* Ge5Si (space group P2_1/m), (010) surface, 4.0 Å thick hydrogen-passivated film: SCAN (remark: doubtful: it includes the strain energy of another functional's geometry) surface energy referenced to the bulk and molecular H2 0.309 J m-2
* SnGe3 (space group C2), (100) surface, 4.2 Å film, hydrogen-capped: HSE06 (remark: doubtful: it includes the strain energy of another functional's geometry) surface energy referenced to the bulk and molecular H2 0.308 J m-2
* SiSn (space group I2_13), (001) surface, 7.1 Å thick hydrogen-passivated film: LDA (remark: doubtful: it includes the strain energy of another functional's geometry) surface energy referenced to the bulk and molecular H2 -0.044 J m-2